{"compound": "AsBaNi", "space_group": "Pnma, #62", "method": "PBEsol", "formation energy per atom [eV/atom]": -0.8}
{"compound": "Mo3O12Sc2", "space_group": "Pbcn, #60", "method": "r²SCAN", "mass per unit volume [g cm⁻³]": 3.07, "ΔE vs. competing phases [meV/atom]": -66, "energy of cohesion [eV/atom]": 6.12}